When AlPtCa (10-10) (space group P-62m, No. 189) (d_slab = 5.9 Å) is calculated with PET-OMat-S (machine-learned potential), the specific surface energy is 0.92 J/m^2.
We ran PET-MAD-S 1.6 (machine-learned potential) on Nb2Si (100) (space group I4/mcm, No. 140) (d_slab = 6.1 Å) and found that its specific surface energy is 3.20 J/m^2.
When AlPd2Y2 (100) (space group P4/mbm, No. 127) (d_slab = 11.1 Å) is calculated with optB88-vdW (remark: doubtful: it includes the strain energy of another functional's geometry), the specific surface energy is 1.50 J/m^2.
We ran EAM (force field) on PtFeTa4 (101) (space group P4/mcc, No. 124) (d_slab = 7.9 Å) and found that its specific surface energy is 2.20 J/m^2.
We ran GGA-PBEsol on RbSb2Se4 (001) (space group P-1, No. 2) (d_slab = 9.3 Å) and found that its specific surface energy is 0.24 J/m^2.
When the (001) surface of rock-salt AgBr (space group Fm-3m) (14.2 Å film) is calculated with r2SCAN meta-GGA, the specific surface energy is 0.20 J/m^2.
We ran MS-B86bl on the (11-20) surface of ZrTiAs2 (space group R3m) (3.7 Å film) (remark: doubtful: it includes the strain energy of another functional's geometry) and found that its specific surface energy is 1.16 J/m^2.
When SnCdPb3Te5 (010) (space group Cm, No. 8) (d_slab = 4.5 Å) is calculated with GGA-PBEsol, the specific surface energy is 0.22 J/m^2.
We ran r2SCAN+SOC on MoZr5 (110) (space group P4/mmm, No. 123) (d_slab = 9.3 Å) and found that its specific surface energy is 1.58 J/m^2.
When AuRbTe (11-20) (space group P63/mmc, No. 194) (d_slab = 9.4 Å) is calculated with HSE12s (remark: doubtful: it includes the strain energy of another functional's geometry), the specific surface energy is 0.16 J/m^2.
When ordered Mg0.8Zn0.2In (001) (space group P-1, No. 2) (d_slab = 13.5 Å) is calculated with GGA-PBEsol, the specific surface energy is 0.68 J/m^2.
We ran PET-OMat-S (machine-learned potential) on the (100) surface of Ta2W3Si10 (space group C2/m) (12.5 Å film) and found that its specific surface energy is 2.14 J/m^2.
When the (100) surface of Ag2Cu3 (space group P4/mmm) (9.7 Å film) is calculated with PET-OMAD-S (machine-learned potential), the specific surface energy is 1.49 J/m^2.
We ran HSE06 hybrid DFT on Y5P4S (100) (space group I4/m, No. 87) (d_slab = 8.8 Å) (remark: doubtful: it includes the strain energy of another functional's geometry) and found that its specific surface energy is 1.09 J/m^2.
When the (100) surface of CuZrP2 (space group P4/nmm) (8.9 Å film) is calculated with r2SCAN meta-GGA, the specific surface energy is 1.47 J/m^2.
When ordered MgS0.5Se0.5 (100) (space group Pmmn, No. 59) (d_slab = 3.8 Å) is calculated with TPSS (remark: doubtful: it includes the strain energy of another functional's geometry), the specific surface energy is 0.63 J/m^2.
When CaRbBrI2 (010) (space group P21/m, No. 11) (d_slab = 9.2 Å) is calculated with PBEsol+D3(BJ) (remark: doubtful: it includes the strain energy of another functional's geometry), the specific surface energy is 0.35 J/m^2.
We ran GGA-PBEsol on Ru5CrSi4 (101) (space group P4/mmm, No. 123) (d_slab = 8.5 Å) (remark: not the ground state) and found that its specific surface energy is 2.96 J/m^2.
We ran optB88-vdW on the (11-20) surface of ZnSe (space group R3m) (6.0 Å film) (remark: doubtful: it includes the strain energy of another functional's geometry) and found that its specific surface energy is 0.57 J/m^2. In experiments on ZnSe (F-43m), the surface energy is 0.6 J/m² ((110) face, fracture energy, fracture experiments).
We ran GGA-PBEsol on the (110) surface of TiTaNbRu3 (space group P4mm) (8.6 Å film) and found that its specific surface energy is 2.60 J/m^2.
When CoSc2SiGe (010) (space group C2/m, No. 12) (d_slab = 3.9 Å) is calculated with GGA-PBEsol, the specific surface energy is 2.03 J/m^2.
We ran PET-OMat-S (machine-learned potential) on the (110) surface of Pt5PdCu4 (space group P4/mmm) (7.7 Å film) and found that its specific surface energy is 1.75 J/m^2.
When PdRh4Mg5 (110) (space group P4/mmm, No. 123) (d_slab = 4.4 Å) is calculated with r2SCAN meta-GGA, the specific surface energy is 1.59 J/m^2.
We ran GGA-PBEsol on the (100) surface of Ti2PtNi2 (space group P4/mbm) (13.4 Å film) and found that its specific surface energy is 2.53 J/m^2.